Calculations on migration of the Mn interstitial in Hf in No. 194 with optB86b-vdW on r²SCAN geometries (remark: the same calculation in r2SCAN missed its lab check) yield a highest saddle-point energy relative to the substitutional solute of 1.21 eV. Calculations on migration of the Zn interstitial in Ti in No. 194 with PBEsol on r²SCAN geometries (remark: the same calculation in r2SCAN missed its lab check) yield a highest saddle-point energy relative to the substitutional solute of 2.69 eV. Calculations on Be migration by the interstitial mechanism in W in Pm-3n with RPBE on r²SCAN geometries (remark: the same calculation in r2SCAN missed its lab check) yield a highest saddle-point energy relative to the substitutional solute of 2.79 eV. Calculations on migration of the Li interstitial in Nb in No. 229 with RPBE on r²SCAN geometries (remark: the same calculation in r2SCAN missed its lab check) yield a highest saddle-point energy relative to the substitutional solute of 2.14 eV.